{"compound": "AgPS", "space_group": "#62", "system": "at 1.5 GPa", "method": "WC", "average DOS within approximately ±0.4 eV of the Fermi level [states/eV per atom]": 0.073}
{"compound": "TiSb₂Rh₉", "space_group": "#164", "method": "optB86b-vdW", "average DOS within approximately ±0.4 eV of the Fermi level [states/eV per atom]": 0.757}
{"compound": "potassium silver niobium oxide (K₂AgNbO₄)", "space_group": "#82", "method": "MACE-MPA-0 (machine-learned potential)", "compression modulus [GPa]": 38}
{"compound": "scandium aluminum nitride (ScAl₅N₆)", "space_group": "#157", "method": "HSE06 hybrid DFT", "calculated minimum direct energy gap [eV]": 5.252, "hole effective mass (harmonic mean over directions) [m_0]": 1.073}